| formula | symmetry | system | functional | remark | result |
|---|---|---|---|---|---|
| Al2GaSb3 | P3m1 | - | r²SCAN | - | Debye temperature from elastic wave velocities 285.9 K |
| Ba2Cl2Cu3O4 | I4/mmm | +0.75% shear strain between [001] and [100] | DFT-LDA | - | density of electronic states g(E) within roughly 0.4 eV on either side of the Fermi level 0.286 states/eV per atom; E(ε) − E(0) 0.054 meV/atom; shear stress 0.115 GPa |
| Co3In2 | P-3m1 | - | SevenNet-0 (machine-learned potential) | not the ground state | V/N 16.0 Å3/atom |
| O12V5 | C2 | on the lattice of Nb5O12 | r²SCAN | - | magnetization M 0.06 μB/atom |
| MgPb | Pmma | +3% biaxial strain in the (001) plane | EAM (force field) | doubtful: it relaxed to a cell whose proportions differ from the given one's by over 8% | wavenumber of the lowest-lying optical phonon at the Brillouin zone centre (negative if imaginary) 36.68 1/cm |
| OSSn2 | - | 2D slab, -2% biaxial strain in its plane | GGA-PBEsol | - | mean nearest-neighbor separation 2.264 angstrom; thickness between the outermost atoms 2.821 angstrom; minimum first-shell distance around S 2.565 angstrom; longest S bond length in the first coordination shell 2.613 angstrom |
| Mg4S2SeTe | Imma | Imma order with 62% unlike pairs | GGA-PBEsol | - | CBM effective mass 0.27 mₑ |
| MoS6Sr2Ti | I4/m | - | GGA-PBE | - | mass density 3.985 g/cm³; mean nearest-neighbor separation 2.532 angstrom; unit cell dimension a 6.542 angstrom; lattice constant c 9.958 angstrom; mean Mo-site bond distance (CN = 6) 2.422 angstrom |
| rhombohedral cadmium metastannate | - | - | GGA-PBE | - | V/N 13.5 Å3/atom |
| Al2PSbZr4 | Pm | -1.5% biaxial strain in the (001) plane | r²SCAN | - | density of electronic states g(E) within roughly 0.2 eV on either side of the Fermi level 0.327 states/eV per atom |
| GeNi2Pd2Si3 | Pm | +3% biaxial strain in the (001) plane | GGA-PBEsol | - | density of electronic states g(E) within roughly 0.2 eV on either side of the Fermi level 0.263 states/eV per atom; E(ε) − E(0) 15.04 meV/atom; mean biaxial stress (tension positive) 6.011 GPa |
| Ba2AlTaO6 (barium aluminum tantalate) | P4/mmm | -1% biaxial strain in the (001) plane | RPBE | - | calculated energy band gap 0.93 eV |